DFT results

At the r²SCAN level, Ca3Pt9B2As [P-3m1] shows a volume of 17.1 Å³ per atom.